1. diamond cubic elemental silicon (Fd$\bar{3}$m), B-Au pair (B$_{\mathrm{Si}}$–Au$_{\mathrm{Si}}$), charge 0, spin 1, about C1 symmetry, nucleus: Si with 4 Si at 2.35 to 2.39 Å, 3.6 Å from the atom with the most spin: hybrid DFT (HSE06) (remark: the ground state is unsure; the isotropic part lacks core polarization) eigenvalue of A(²⁹Si) closest to zero -15.2 MHz, intermediate-magnitude principal value of the ²⁹Si hyperfine tensor -15.6 MHz, largest-magnitude principal value of the ²⁹Si hyperfine tensor -25.0 MHz